Computed values

## amorphous In-Ga-Zn oxide (In:Ga:Zn = 2:1:2), O atom (bonded to 2 In and 1 Ga; 2.58 Å from the defect) at interstitial H (charge -1; as H on metal; nearest metals Zn at 1.6 Å, Ga at 1.8 Å, In at 2.8 Å, In at 3.1 Å and In at 3.3 Å)
HSE06 on r²SCAN geometries results
remark: such values missed their lab check; a learned potential made the glass; usually not the lowest form at this charge
electric quadrupole coupling constant C_Q of the O-17 nucleus: 5.81 MHz

## amorphous In-Ga-Zn-O (In:Ga:Zn = 4:1:1), O atom (bonded to 2 Ga and 1 Zn; 4.00 Å from the defect) at an O vacancy (charge 0; the missing O was bonded to 2 In, 1 Ga and 1 Zn; nearest metals Zn at 1.7 Å, Ga at 1.7 Å, In at 2.4 Å, In at 2.4 Å and Ga at 3.3 Å)
HSE06 on r²SCAN geometries results
remark: such values missed their lab check; a learned potential made the glass
electric quadrupole coupling constant C_Q of the O-17 nucleus: 5.33 MHz

## amorphous InZnO_x (In/Zn = 1/2), O atom (bonded to 1 In and 4 Zn; 2.44 Å from the defect) at interstitial H (charge +1; as a hydroxyl; nearest metals Zn at 2.4 Å, Zn at 2.5 Å, Zn at 2.6 Å, Zn at 2.7 Å and In at 2.7 Å)
HSE06 on r²SCAN geometries results
remark: such values missed their lab check; a learned potential made the glass
electric quadrupole coupling constant C_Q of the O-17 nucleus: 2.59 MHz

## amorphous In-Ga-Zn-O (In:Ga:Zn = 5:1:6), O atom (bonded to 1 In, 1 Ga and 1 Zn; to 1 In, 1 Ga and 2 Zn without the defect; 2.04 Å from the defect) at interstitial H (charge -1; as a hydroxyl; nearest metals Zn at 2.3 Å, In at 2.5 Å, Ga at 2.8 Å, In at 3.0 Å and Zn at 3.2 Å)
LAK on r²SCAN geometries results
remark: such values missed their lab check; a learned potential made the glass; it may ionize in a larger cell; metals trap two of the electrons, and in HSE06 such forms are almost never as stable as charge +1; includes a lasting rearrangement of the glass
electric quadrupole coupling constant C_Q of the O-17 nucleus: 4.28 MHz

## amorphous Ga-Zn oxide (Ga:Zn = 5:1), O atom (bonded to 3 Ga; 3.00 Å from the defect) at an O vacancy with one H 4.0 Å away (charge +1; as H on metal; the missing O was bonded to 3 Ga; the metals nearest to the vacant site are Ga at 1.7 Å, Ga at 2.1 Å, Ga at 2.4 Å, Ga at 3.0 Å and Ga at 3.4 Å)
LAK on r²SCAN geometries results
remark: such values missed their lab check; a learned potential made the glass; includes a lasting rearrangement of the glass
electric quadrupole coupling constant C_Q of the O-17 nucleus: 4.02 MHz

## amorphous In-Ga-Zn-O (In:Ga:Zn = 2:3:1), O atom (bonded to 3 Ga; 2.68 Å from the defect) at an O vacancy with one H 2.9 Å away (charge -1; as H on metal; the missing O was bonded to 2 In and 2 Ga; the metals nearest to the vacant site are Zn at 0.9 Å, In at 2.2 Å, In at 2.4 Å, Ga at 2.6 Å and Zn at 3.4 Å)
LAK on r²SCAN geometries results
remark: such values missed their lab check; a learned potential made the glass; metals trap two of the electrons, and in HSE06 such forms are almost never as stable as charge +1; the sign means little, as η is near 1
electric quadrupole coupling constant C_Q of the O-17 nucleus: 4.09 MHz

## amorphous Ga-Zn oxide (Ga:Zn = 1:5), O atom (bonded to 4 Zn; 2.59 Å from the defect) at an O vacancy with one H 2.3 Å away (charge -1; as H on metal; the missing O was bonded to 1 Ga and 3 Zn; the metals nearest to the vacant site are Zn at 1.3 Å, Ga at 1.5 Å, Zn at 2.0 Å, Zn at 2.4 Å and Zn at 3.5 Å)
HSE06 on r²SCAN geometries results
remark: such values missed their lab check; a learned potential made the glass; metals trap two of the electrons, and in HSE06 such forms are almost never as stable as charge +1
electric quadrupole coupling constant C_Q of the O-17 nucleus: 3.02 MHz

## amorphous In-Ga oxide (In:Ga = 1:2), O atom (bonded to 1 In and 2 Ga; 2.93 Å from the defect) at an O vacancy (charge +2; the missing O was bonded to 1 In and 2 Ga; nearest metals In at 2.4 Å, Ga at 2.5 Å, Ga at 2.6 Å, Ga at 2.8 Å and Ga at 3.2 Å)
HSE06 on r²SCAN geometries results
remark: such values missed their lab check; a learned potential made the glass; includes a lasting rearrangement of the glass
electric quadrupole coupling constant C_Q of the O-17 nucleus: 5.50 MHz

## amorphous InGaO_x (In/Ga = 1/5), O atom (bonded to 1 In and 2 Ga at 1.82 to 2.38 Å), defect-free, quenched sample 4
DFT (r2SCAN) results
remark: such values missed their lab check; a learned potential made the glass
electric quadrupole coupling constant C_Q of the O-17 nucleus: -4.76 MHz
quadrupole asymmetry parameter η: 0.88

## amorphous GaZnO_x (Ga/Zn = 1/2), O atom (bonded to 3 Zn; 3.46 Å from the defect) at an O vacancy (charge +2; the missing O was bonded to 1 Ga and 3 Zn; nearest metals Zn at 2.3 Å, Zn at 2.8 Å, Zn at 3.3 Å, Zn at 3.3 Å and Zn at 3.6 Å)
DFT (r2SCAN) results
remark: such values missed their lab check; a learned potential made the glass; includes a lasting rearrangement of the glass
electric quadrupole coupling constant C_Q of the O-17 nucleus: 5.06 MHz
quadrupole asymmetry parameter η: 0.58

## amorphous InZnO_x (In/Zn = 5/1), O atom (bonded to 3 In and 1 Zn; 3.24 Å from the defect) at an O vacancy (charge +2; the missing O was bonded to 2 In and 1 Zn; nearest metals Zn at 2.3 Å, In at 2.3 Å, In at 2.5 Å, Zn at 3.0 Å and Zn at 3.1 Å)
DFT (r2SCAN) results
remark: such values missed their lab check; a learned potential made the glass
electric quadrupole coupling constant C_Q of the O-17 nucleus: 2.55 MHz
quadrupole asymmetry parameter η: 0.50

## amorphous InZnO_x (In/Zn = 1/1), O atom (bonded to 4 In; 3.10 Å from the defect) at an O vacancy holding one H (charge -1; as H on metal; the missing O was bonded to 3 In; nearest metals In at 2.1 Å, In at 2.2 Å, In at 2.3 Å, Zn at 3.1 Å and Zn at 3.2 Å)
DFT (r2SCAN) results
remark: such values missed their lab check; a learned potential made the glass; it may ionize in a larger cell; metals trap two of the electrons, and in HSE06 such forms are almost never as stable as charge +1
electric quadrupole coupling constant C_Q of the O-17 nucleus: -4.15 MHz
quadrupole asymmetry parameter η: 0.79

## amorphous In-Ga-Zn-O (In:Ga:Zn = 3:2:1), O atom (bonded to 1 In, 1 Ga and 1 Zn; 3.81 Å from the defect) at interstitial H (charge -1; as a hydroxyl; nearest metals In at 2.4 Å, Zn at 2.4 Å, In at 2.5 Å, Ga at 2.6 Å and In at 3.1 Å)
HSE06 on r²SCAN geometries results
remark: such values missed their lab check; a learned potential made the glass; metals trap two of the electrons, and in HSE06 such forms are almost never as stable as charge +1
electric quadrupole coupling constant C_Q of the O-17 nucleus: 5.59 MHz

## amorphous GaZnO_x (Ga/Zn = 2/1), O atom (bonded to 1 Ga and 2 Zn; 3.42 Å from the defect) at an O vacancy (charge +2; the missing O was bonded to 2 Ga and 1 Zn; nearest metals Zn at 1.9 Å, Ga at 2.5 Å, Ga at 2.8 Å, Ga at 2.8 Å and Ga at 3.2 Å)
DFT (r2SCAN) results
remark: such values missed their lab check; a learned potential made the glass; the sign means little, as η is near 1
electric quadrupole coupling constant C_Q of the O-17 nucleus: 5.04 MHz
quadrupole asymmetry parameter η: 0.94

## amorphous InZnO_x (In/Zn = 2/1), O atom (bonded to 3 In and 1 Zn at 2.12 to 2.30 Å), defect-free, quenched sample 6
DFT (r2SCAN) results
remark: such values missed their lab check; a learned potential made the glass
electric quadrupole coupling constant C_Q of the O-17 nucleus: 2.12 MHz
quadrupole asymmetry parameter η: 0.38

## amorphous In-Ga-Zn-O (In:Ga:Zn = 2:1:3), O atom (bonded to 3 In and 1 Zn; 2.61 Å from the defect) at interstitial H (charge -1; as H on metal; nearest metals Zn at 1.7 Å, Zn at 1.8 Å, Zn at 1.9 Å, Ga at 3.5 Å and In at 3.5 Å)
HSE06 on r²SCAN geometries results
remark: such values missed their lab check; a learned potential made the glass; usually not the lowest form at this charge; includes a lasting rearrangement of the glass
electric quadrupole coupling constant C_Q of the O-17 nucleus: 1.64 MHz

## amorphous In-Ga-Zn-O (In:Ga:Zn = 1:2:1), O atom (bonded to 2 Ga and 2 Zn; 2.77 Å from the defect) at an O vacancy (charge 0; the missing O was bonded to 2 Ga and 1 Zn; nearest metals Ga at 1.6 Å, Ga at 1.9 Å, Zn at 2.6 Å, Ga at 3.0 Å and Ga at 3.1 Å)
HSE06 on r²SCAN geometries results
remark: such values missed their lab check; a learned potential made the glass
electric quadrupole coupling constant C_Q of the O-17 nucleus: 1.86 MHz

## amorphous InGaO_x (In/Ga = 1/1), O atom (bonded to 2 In and 1 Ga; 2.74 Å from the defect) at an O vacancy (charge +2; the missing O was bonded to 1 In and 2 Ga; nearest metals Ga at 1.8 Å, Ga at 2.3 Å, In at 2.5 Å, In at 3.1 Å and In at 3.4 Å)
HSE06 on r²SCAN geometries results
remark: such values missed their lab check; a learned potential made the glass
electric quadrupole coupling constant C_Q of the O-17 nucleus: 5.19 MHz

## amorphous Ga2O3 (a-Ga2O3), O atom (bonded to 3 Ga; 3.78 Å from the defect) at interstitial H (charge +1; as a hydroxyl; nearest metals Ga at 2.3 Å, Ga at 2.6 Å, Ga at 2.7 Å, Ga at 2.7 Å and Ga at 2.9 Å)
LAK on r²SCAN geometries results
remark: such values missed their lab check; a learned potential made the glass
electric quadrupole coupling constant C_Q of the O-17 nucleus: 3.18 MHz

## amorphous In-Ga-Zn oxide (In:Ga:Zn = 1:4:1), O atom (bonded to 3 Ga; 3.14 Å from the defect) at an O vacancy (charge +2; the missing O was bonded to 2 Ga and 1 Zn; nearest metals Zn at 2.0 Å, Ga at 2.3 Å, Ga at 2.6 Å, In at 3.0 Å and Ga at 3.7 Å)
HSE06 on r²SCAN geometries results
remark: such values missed their lab check; a learned potential made the glass; includes a lasting rearrangement of the glass
electric quadrupole coupling constant C_Q of the O-17 nucleus: 5.01 MHz

## amorphous In-Ga-Zn-O (In:Ga:Zn = 3:1:1), O atom (bonded to 4 In; 3.64 Å from the defect) at an O vacancy (charge +2; the missing O was bonded to 2 In and 2 Zn; nearest metals In at 2.0 Å, In at 2.2 Å, Zn at 2.6 Å, Zn at 2.9 Å and Zn at 3.1 Å)
DFT (r2SCAN) results
remark: such values missed their lab check; a learned potential made the glass; includes a lasting rearrangement of the glass
electric quadrupole coupling constant C_Q of the O-17 nucleus: -2.80 MHz
quadrupole asymmetry parameter η: 0.60

## amorphous GaZnO_x (Ga/Zn = 1/1), O atom (bonded to 3 Ga; 3.00 Å from the defect) at an O vacancy holding one H (charge -1; as H on metal; the missing O was bonded to 2 Ga and 1 Zn; nearest metals Ga at 1.8 Å, Ga at 1.8 Å, Zn at 2.4 Å, Zn at 3.0 Å and Zn at 3.3 Å)
HSE06 on r²SCAN geometries results
remark: such values missed their lab check; a learned potential made the glass; metals trap two of the electrons
electric quadrupole coupling constant C_Q of the O-17 nucleus: 5.67 MHz

## amorphous In-Ga-Zn-O (In:Ga:Zn = 1:3:2), O atom (bonded to 2 Ga and 1 Zn at 1.85 to 1.93 Å), defect-free, quenched sample 8
HSE06 on r²SCAN geometries results
remark: such values missed their lab check; a learned potential made the glass
electric quadrupole coupling constant C_Q of the O-17 nucleus: 5.03 MHz

## melt-quenched amorphous InGaZnO4 (quench rate 3 K/ps), O atom (bonded to 4 In; 3.57 Å from the defect) at an O vacancy holding two H (charge 0; as two H on metals; the missing O was bonded to 2 In and 2 Zn; nearest metals In at 2.0 Å, Zn at 2.0 Å, Zn at 2.2 Å, In at 2.7 Å and Ga at 3.3 Å)
LAK on r²SCAN geometries results
remark: such values missed their lab check; a learned potential made the glass
electric quadrupole coupling constant C_Q of the O-17 nucleus: 1.09 MHz